r2SCAN gives RuCo3V2 (Cmmm) a ⟨V_Bader⟩(V) of 9.7 Å3, a ⟨V_Bader⟩(Co) of 12.2 Å3 and a ⟨V_Bader⟩(Ru) of 15.4 Å3.
r2SCAN predicts that Al7Mg6 (R-3m) has a heat of formation of -0.01 eV per atom.
r2SCAN+rVV10 gives 1T-TiTe2 (P-3m1) a wavelength of the reflectance dip of 620 nm and a reflectivity at the dip wavelength of 32 %.
HSE06 predicts that VPu2Tl3Se6 (C2/m) has a theoretical energy gap of 0.78 eV.
r2SCAN gives copper tungstate (P21/c) a magnetic moment per atom of 0.00 μ_B/atom.
r2SCAN predicts that Ir2VTaCa (I-4m2) has a g(EF) of 0.67 per eV per atom.
r2SCAN gives CuAg2F6 (P21/c) a heat of formation of -1.46 eV per atom.
r2SCAN+U predicts that Na3Mn3GeO8 (C2/m) has a Ge–O nearest-neighbor distance of 1.88 Å, a Mn–O nearest-neighbor distance of 1.92 Å and a Na–O nearest-neighbor distance of 2.36 Å.
r2SCAN gives CuFeP (P4/nmm) (remark: With all its spins parallel, the crystal lies 22 meV per spin above this order in r2SCAN, which is far less than in the model. So its spins don't follow the model, and none of these values can be relied on) a mean Fe spin magnetic moment including the spin polarization it induces of 1.08 μB.
r2SCAN predicts that SnAuMgLa (F-43m) has a Sn 5s electron count per atom (filled states) of 1.5, an EF-referenced center of mass of the occupied Sn 5s partial DOS of -7.38 eV, a Sn 5p electron count per atom (filled states) of 3.2 and an EF-referenced center of mass of the occupied Sn 5p partial DOS of -2.19 eV.
r2SCAN predicts that MgB12C2 (C2/c) has a Mg-site Vzz of -2.27 ×10²¹ V/m², a η of the EFG at Mg of 0.10, an absolute value of the nuclear quadrupole coupling constant of magnesium of 10.9 MHz, a frequency of the uppermost Mg NQR line of 3.27 MHz, a C-site Vzz of 0.70 ×10²¹ V/m² and a η of the EFG at C of 0.47.
r2SCAN gives SrAu5Sb2 (Immm) an imaginary part of the interband dielectric function at 0.5 eV of 35, an imaginary part of the interband dielectric function at 0.75 eV of 41, an imaginary part of the interband dielectric function at 1 eV of 31, an imaginary part of the interband dielectric function at 1.25 eV of 20, an imaginary part of the interband dielectric function at 1.5 eV of 19 and an imaginary part of the interband dielectric function at 2 eV of 20.